r²SCAN predicts that the (210) IrSn2 surface in Cmce has a surface energy γ of 1.1 J/m².
r²SCAN gives the (112) TiNbAl2 surface in I4/mmm a surface energy γ of 1.9 J/m².
LDA predicts that the (110) La7Nb surface in Fm-3m has a surface energy γ of 0.7 J/m².
r²SCAN gives the (211) AgScHfSe4 surface in Imma a surface energy γ of 0.6 J/m².
r2SCAN+rVV10 predicts that the (11-1) surface of GdHg7Zn8PSe8S7 in Cm has a surface energy γ of 0.5 J/m².
r2SCAN+U predicts that the (110) CuAl3O6 surface in C2 (remark: may be polar) has a surface energy γ of 1.8 J/m².
r²SCAN gives the (011) ordered ZrFeGe0.5Si0.5 surface in Pmc21 a surface energy γ of 2.1 J/m².
r2SCAN+rVV10 gives the (100) InGaTe3 surface in Cc (remark: perhaps lowered by a distortion) a surface energy γ of 0.5 J/m².
r2SCAN+rVV10 gives the (110) Ag3SbSe2S2 surface in C2 a surface energy γ of 0.4 J/m².
r2SCAN+rVV10 predicts that the (0001) surface of HgAsP in R3m has a surface energy γ of 0.2 J/m².
r²SCAN gives the (211) cubic gadolinium pyrogermanate surface a surface energy γ of 1.7 J/m².
r²SCAN gives the (02-21) surface of Mg2Ni3Ga in R-3m (no spin) a surface energy γ of 1.7 J/m².